Compound, System, Functional, Remark, O-Al bond length (min) [Å], Longest O–Al bond [Å], O–Hf bond length to the adsorbate [Å]
hydroxylated α-Al₂O₃(11̄02) substrate with 4.1 × 10¹⁴ terminal and 4.1 × 10¹⁴ bridging OH groups per cm², "surface O atom (bonded to 3 Al, and to Hf of the adsorbate; 1.2 Å below the adsorbate-free surface's top heavy atom) beside intact adsorbed HfCl4, coverage 0.82 × 10¹⁴ cm⁻²", r2SCAN+rVV10, a bond of the surface opens, 1.89, 2.05, 2.19